- orthorhombic MgVO3 (Cmcm), ion: Li, by: interstitial, directions: 1: HSE06 (on a learned potential's structures, which DFT didn't relax again where its forces were small, with any size correction from that potential's own relaxations, and in HSE06's lattice) (remark: here with no correction for the supercell's size) migration barrier for interstitial Li along the easiest path, by HSE06 0.057 eV